Simulation summary

Calculations on O 1s core-level photoemission in O5 V2 [C2/m] (reference: IrO2, in space group 136) with DFT (r2SCAN) yield a BE relative to the VBM of 528.02 eV, a core-level binding energy shift of -1.98 eV, an initial-state term of the binding energy shift ΔEB of -2.90 eV and a relaxation contribution to the binding energy shift of 0.92 eV.

Calculations on the O 1s core level of Sn3O4 [P21/c] (reference: IrO2, in space group 136) with DFT (r2SCAN) yield a BE relative to the VBM of 529.25 eV, a core-level binding energy shift of -0.75 eV, an initial-state term of the binding energy shift ΔEB of -2.00 eV and a relaxation contribution to the binding energy shift of 1.26 eV.

Calculations on the O 1s core level of CaNi4O8 [R-3m] with r²SCAN+U yield a BE relative to the VBM of 528.86 eV.

Calculations on O 1s core-level photoemission in β-Ba2TiO4 (reference: IrO2, in space group 136) with DFT (r2SCAN) yield a BE relative to the VBM of 527.46 eV, a core-level binding energy shift of -2.54 eV, an initial-state term of the binding energy shift ΔEB of -3.96 eV and a relaxation contribution to the binding energy shift of 1.42 eV.

With hybrid DFT (HSE06), we obtain for Te 3d5/2 core-level photoemission in Cd1 Mg3 Te4 [P-43m] a BE relative to the VBM of 568.45 eV.

Calculations on the O 1s core level of GdInO3 [P63cm] with hybrid DFT (HSE06) yield a BE relative to the VBM of 526.33 eV.

With DFT (r2SCAN), we obtain for Rh 3d core-level photoemission in O6 Rh1 Sc1 Sr3 [R-3c] (reference: rhodium, in space group 225) a BE relative to the VBM of 308.62 eV, a core-level binding energy shift of 1.42 eV, an initial-state term of the binding energy shift ΔEB of -0.41 eV and a relaxation contribution to the binding energy shift of 1.83 eV.

Calculations on O 1s core-level photoemission in Ca1 O4 V2 [P2_1/c] with hybrid DFT (HSE06) yield a BE relative to the VBM of 528.26 eV.

With hybrid DFT (HSE06), we obtain for O 1s core-level photoemission in Mo1 O12 Y6 [R-3] a BE relative to the VBM of 526.16 eV.

Calculations on the Ge 3d5/2 core level of beta-Ge3N4 [P63/m] with hybrid DFT (HSE06) yield a BE relative to the VBM of 29.17 eV.

With hybrid DFT (HSE06), we obtain for Sc 2p3/2 core-level photoemission in monoclinic BiScO3 a BE relative to the VBM of 398.11 eV.

Calculations on the Ba 3d core level of BaFe2S3 [Pm] (reference: barium, in space group 229) with DFT (r2SCAN) yield a BE relative to the VBM of 780.47 eV, a core-level binding energy shift of -0.03 eV, an initial-state term of the binding energy shift ΔEB of -1.34 eV and a relaxation contribution to the binding energy shift of 1.31 eV.

Calculations on Ba 3d5/2 core-level photoemission in Ba4 O1 P2 [Cmce] with hybrid DFT (HSE06) yield a BE relative to the VBM of 775.25 eV.

Calculations on O 1s core-level photoemission in Ag1 O3 Te1 Tl1 [Iba2] with hybrid DFT (HSE06) yield a BE relative to the VBM of 527.39 eV.

Calculations on O 1s core-level photoemission in brookite TiO2 [Pbca] (reference: IrO2, in space group 136) with DFT (r2SCAN) yield a BE relative to the VBM of 527.70 eV, a core-level binding energy shift of -2.30 eV, an initial-state term of the binding energy shift ΔEB of -3.31 eV and a relaxation contribution to the binding energy shift of 1.01 eV.

Calculations on Cs 3d core-level photoemission in Cs1 H2 O2 P1 [Pnma] (reference: caesium, in space group 229) with DFT (r2SCAN) yield a BE relative to the VBM of 722.78 eV, a core-level binding energy shift of -3.82 eV, an initial-state term of the binding energy shift ΔEB of -5.62 eV and a relaxation contribution to the binding energy shift of 1.80 eV.

Calculations on Ta 4f7/2 core-level photoemission in Ca1 O6 Ta2 [Pnma] with hybrid DFT (HSE06) yield a BE relative to the VBM of 22.41 eV.

With hybrid DFT (HSE06), we obtain for O 1s core-level photoemission in Ba1 F4 O1 Ti1 [Pbcm] a BE relative to the VBM of 526.13 eV.

Calculations on Ni 2p3/2 core-level photoemission in kagome-staircase Ni3V2O8 with r²SCAN+U yield a BE relative to the VBM of 856.36 eV.

Calculations on Ta 4f core-level photoemission in O5 Ta2 [C2/m] (reference: tantalum, in space group 229) with DFT (r2SCAN) yield a BE relative to the VBM of 24.01 eV, a core-level binding energy shift of 2.41 eV, an initial-state term of the binding energy shift ΔEB of 0.54 eV and a relaxation contribution to the binding energy shift of 1.86 eV.

With hybrid DFT (HSE06), we obtain for the As 3d5/2 core level of monoclinic As2Se3 [P21/c] a BE relative to the VBM of 41.08 eV.

Calculations on Mn 2p3/2 core-level photoemission in stannite Cu2MnSnS4 with hybrid DFT (HSE06) yield a BE relative to the VBM of 638.34 eV.

With r²SCAN+U, we obtain for O 1s core-level photoemission in calcite-type FeBO3 a BE relative to the VBM of 528.79 eV.

With hybrid DFT (HSE06), we obtain for Ca 2p3/2 core-level photoemission in lime (CaO) a BE relative to the VBM of 342.27 eV.

With DFT (r2SCAN), we obtain for Al 2p core-level photoemission in monoclinic GaAlO3 (reference: aluminium, in space group 225) a BE relative to the VBM of 72.33 eV, a core-level binding energy shift of -0.37 eV, an initial-state term of the binding energy shift ΔEB of -2.77 eV and a relaxation contribution to the binding energy shift of 2.39 eV.

Calculations on N 1s core-level photoemission in Ba3 Bi1 N1 [P6_3/mmc] with hybrid DFT (HSE06) yield a BE relative to the VBM of 393.75 eV.

Calculations on Ni 2p3/2 core-level photoemission in wolframite-type NiMoO4 [P2/c] with r²SCAN+U yield a BE relative to the VBM of 856.14 eV.

Calculations on O 1s core-level photoemission in geikielite (MgTiO3) [R-3] with hybrid DFT (HSE06) yield a BE relative to the VBM of 526.13 eV.

With hybrid DFT (HSE06), we obtain for the Cu 2p3/2 core level of 2H-YCuO2 [P63/mmc] a BE relative to the VBM of 929.33 eV.

Calculations on the In 3d core level of SrIn2O4 [Pnma] (reference: indium, in space group 139) with DFT (r2SCAN) yield a BE relative to the VBM of 442.36 eV, a core-level binding energy shift of -1.54 eV, an initial-state term of the binding energy shift ΔEB of -3.22 eV and a relaxation contribution to the binding energy shift of 1.68 eV.

With hybrid DFT (HSE06), we obtain for Se 3d5/2 core-level photoemission in Ag1 Cs2 Nb1 Se4 [Fddd] a BE relative to the VBM of 52.21 eV.

With DFT (r2SCAN), we obtain for O 1s core-level photoemission in O7 Pt2 Sc2 [Fd-3m] (reference: IrO2, in space group 136) a BE relative to the VBM of 528.98 eV, a core-level binding energy shift of -1.02 eV, an initial-state term of the binding energy shift ΔEB of -1.95 eV and a relaxation contribution to the binding energy shift of 0.93 eV.